DFT results

Ag2BaBi2 (space group P21/m)
functional: PET-OMat-S (machine-learned potential)
wavenumber of the lowest-lying optical phonon at the Brillouin zone centre (negative if imaginary): 31.03 cm-1

MoRh4(110) surface (space group I4/m), 4.3 Å slab
functional: optB86b-vdW
work function φ: 4.78 eV

La3Ni4Si2 (space group C2/m), (010) surface, 4.0 Å film
functional: HSE12
near-Fermi-level density of states (DOS, window half-width ≈ 0.2 eV): 0.378 states/eV per atom

As3S4Sc8Se (space group R-3m)
functional: HSE12s
near-Fermi-level density of states (DOS, window half-width ≈ 0.4 eV): 0.340 states/eV per atom

H2S2Sr (space group P-3m1), sheet, 4L
functional: r2SCAN+D4
electron affinity (EA): 1.39 eV

Lu5OSi3 (space group Fmmm), neutral vacancy on the oxygen sublattice, 36-atom simulation cell, with respect to the elemental phases
functional: r²SCAN
formation energy E_f: 6.45 eV

Au2Cu3Sn (space group C2)
functional: HISS
atomic volume: 15.5 Å^3/atom

NaVO2F2 (space group P21), Ta substituting for V, 1 in 4
functional: HSE06
substitution energy: -1.82 eV

PtAg7 (space group Fm-3m), neutral N interstitial, 32-atom cell, Pt-rich
functional: MACE-MPA-0 (machine-learned potential)
formation energy E_f: 2.65 eV

Cu3NaS2Te2Zr (space group Cmm2)
functional: HSE06
remark: doubtful
CBM effective mass: 1.01 m_e

Cl6InMgV (space group P312), neutral native vanadium interstitial, 27-atom simulation cell, with respect to the elemental phases
functional: LDA
remark: doubtful: it includes the strain energy of another functional's geometry
formation energy E_f: -0.27 eV

CaH4Pt(100) surface (space group Immm), 5.8 Å slab
functional: HISS+SOC
electron affinity (EA): 3.16 eV

NbSe8Sn2Zr (space group Pm)
functional: BEEF-vdW
remark: doubtful: it includes the strain energy of another functional's geometry
ΔHf: -0.63 eV atom⁻¹

AgCuZn2(100) surface (space group I-4m2), 7.4 Å slab
functional: HSE06
remark: doubtful: it includes the strain energy of another functional's geometry
surface energy: 1.11 J m-2

Al6CoNi6Pt2Ru (space group Imm2)
functional: MACE-MPA-0 (machine-learned potential)
θD^el: 356.6 K

Cd3Mg2S5(11-20) surface (space group R-3m), 3.8 Å slab
functional: HSE06
theoretical direct band gap: 2.358 eV

MoS2SeTeW, sheet
functional: PBEsol
remark: doubtful
ionization energy: 5.98 eV

Ag2I4Te(101) surface (space group I4/m), 11.0 Å slab
functional: PBEsol
surface energy: 0.09 J m-2

IrK2O4 (space group C2/m)
functional: PBEsol
near-Fermi-level density of states (DOS, window half-width ≈ 0.2 eV): 0.560 states/eV per atom
electron spin polarization in an energy window around EF: 91.40 %
GH: 32.76 GPa
polycrystalline Young's modulus (Hill): 83.52 GPa
largest local spin magnetic moment μ_spin: 0.365 μ_B
polycrystalline Poisson's ratio ν (Hill average): 0.275

Fe3As (space group P63/mmc)
functional: r²SCAN
a-axis length: 5.216 Å
cell parameter along the c axis: 4.295 Å
volumetric mass density: 7.956 g/cm³
average nearest-neighbour interatomic distance: 2.519 Å
minimum interatomic distance: 2.489 Å

Ag4Al3(11-20) surface (space group R-3m), 4.3 Å slab
functional: EAM (force field)
surface energy: 1.12 J m-2

Ti4SiCN (space group Cmc21)
functional: PBEsol
theoretical band gap: 0.00 eV

BBiS4Sr (space group P-1), neutral antisite sulfur on the bismuth sublattice, supercell of 28 atoms
functional: r²SCAN
net spin magnetisation per cell: 1 μ_B
largest local spin magnetic moment μ_spin: 0.242 μ_B

uranium diarsenide (space group Pnma)
functional: LDA
net magnetization: 0.64 μ_B/atom

BGa4P5(11-20) surface (space group R3m), 7.4 Å slab
functional: PBEsol
electron affinity (EA): 4.38 eV

K2Pt (space group Fm-3m), potassium-site cesium, 1 out of 16
functional: LDA
theoretical largest spacing between adjacent energy levels near the Fermi level: 1.314 eV
theoretical E_LUMO − E_HOMO: 1.314 eV

Fe3Pt5 (space group P2/m), platinum-site iridium (site 4 of 4), 1 out of 20
functional: r²SCAN
near-Fermi-level density of states (DOS, window half-width ≈ 0.4 eV): 0.635 states/eV per atom
net spin magnetisation per cell: 0.069 μ_B
largest local spin magnetic moment μ_spin: 3.397 μ_B

CdHgSe4Zn2 (space group Pm)
functional: LDA
atomic volume: 24.4 Å^3/atom

RbBeCl3 (space group Cmc21), (010) surface, 13.7 Å film
functional: HSE12s
ionization energy: 7.84 eV

Ag2GeS4Sb(010) surface (space group Pmn21), 12.0 Å slab
functional: r2SCAN+D3(BJ)-ATM
surface energy: 0.29 J m-2

Cd3Zn2S3Se2 (space group Imm2), (100) surface, 8.1 Å film
functional: r²SCAN
electron affinity (EA): 3.97 eV

In2GaSb3 (space group P21), neutral O interstitial, 24-atom cell, from the pure elements
functional: HSE06
remark: doubtful: it includes the strain energy of another functional's geometry
formation energy E_f: -1.28 eV